Calculated properties

PBEsol predicts that PbRuF6 in R-3 (keeping the PbMnF6 lattice) has a mean nearest-neighbour (NN) spacing of 1.984 Å and a Ru-site bond length averaged over the 6 nearest neighbours of 1.918 Å.
PET-OMat-S (machine-learned potential) predicts that Ti4Co3Cu in Pmmm has a Hill-averaged shear modulus GH of 44.58 GPa, a Hill-averaged Young's modulus of 121.7 GPa, a VRH Poisson's ratio of 0.365, a longitudinal sound velocity vl (polycrystalline) of 5.611 km/s, a polycrystalline transverse sound velocity of 2.590 km/s and an elastic Debye temperature θD of 364.9 K.
WC gives K2BaW2O8 in R-3m a formation energy per atom of -2.60 eV atom⁻¹.
HSE06 gives HfPt2Au in I4/mmm an incompressibility of 220 GPa.
PBEsol gives Al7PAs5Sb in R3m a V/N of 23.3 Å3/atom.
r2SCAN+D3(BJ)-ATM predicts that CsMg2GaSe4 in I-42m has a formation energy per atom of -1.16 eV atom⁻¹.
LDA predicts that HfSi2C3 in Imm2 has an electron effective mass of 0.31 m_e.
SevenNet-l3i5 (machine-learned potential) predicts that Y2Cu6B in Fm-3m has a softest optical mode frequency at q = 0 (negative if unstable) of -46.47 cm^-1.